[r²SCAN] (111) Ni16Mn6As7 surface in No. 225: surface energy per unit area = 1.4 J/m2
[r2SCAN+rVV10] (20-1) In2CuAgTe2Se2 surface in No. 5: surface energy per unit area = 0.4 J/m2
[r²SCAN] (131) NiMo3B3 surface in No. 63, without spin polarization: surface energy per unit area = 3.2 J/m2
[r²SCAN] (110) VNa3O4 surface in No. 31: surface energy per unit area = 0.4 J/m2
[r²SCAN] (310) AlInSrTe4 surface in No. 125: surface energy per unit area = 0.3 J/m2
[r2SCAN+rVV10] (105) TlBC4N4 surface in No. 88: surface energy per unit area = 0.2 J/m2
[r²SCAN] (10-1) PdNi7Si8 surface in No. 2, without spin polarization: surface energy per unit area = 1.8 J/m2
[r²SCAN] (20-1) GaZn3Ca2 surface in No. 8: surface energy per unit area = 0.7 J/m2
[r²SCAN] (100) Hf6GaN3 surface in No. 11: surface energy per unit area = 1.8 J/m2
[r²SCAN] W2MnB2 in P4/mbm, (301) surface: surface energy per unit area = 3.4 J/m2
[r²SCAN] YZr2N3 in P-3m1, (01-13) surface: surface energy per unit area = 1.8 J/m2
[r²SCAN] (114) Sn8Zn7CaAs16 surface in No. 82: surface energy per unit area = 0.7 J/m2